Calculated properties

a freestanding (011)-oriented ZrO₂ thin film 8 cation layers thick, cut from the ferroelectric orthorhombic Pca2_1 phase (polarization along c, 1 F⁻ adsorbed on the positive surface and 1 H⁺ on the negative surface per 38 Å² cell) was studied in r2SCAN+rVV10 (remark: not checked against measurements), where its ECN of cation layer 7 from the P+ surface equals 6.8 and its ECN of cation layer 8 from the P+ surface equals 5.3.

a freestanding (110)-oriented HfO₂ thin film 8 cation layers thick, cut from the ferroelectric orthorhombic Pca2_1 phase (bulk P along [001], HCl surface density of 3 per 36 Å² on each of the two faces) was studied in r2SCAN+rVV10 (remark: not checked against measurements; some molecules are loosely bound and turn easily; sensitive to the arrangement of H), where its eff. coordination no., cation layer 7 from the higher-vacuum-level side equals 6.6 and its eff. coordination no., cation layer 8 from the higher-vacuum-level side equals 6.2.

Within r2SCAN+rVV10, a free-standing (011) slab of monoclinic (P21/c) Hf₀.₅Zr₀.₅O₂ with 8 cation layers (interleaved Hf and Zr planes, top and bottom surfaces each with 3 H₂O adsorbed per 38 Å² cell) (remark: not checked against measurements; sensitive to the arrangement of H) is found to have an eff. coordination no., cation layer 7 from the higher-vacuum-level side of 6.4 and an eff. coordination no., cation layer 8 from the higher-vacuum-level side of 6.6.